AgAu3Al4 (I4mm); optB88-vdW (remark: doubtful: it includes the strain energy of another functional's geometry); energy of mixing from AuAl and AgAl in the P4/nmm structure: 9.524 meV/atom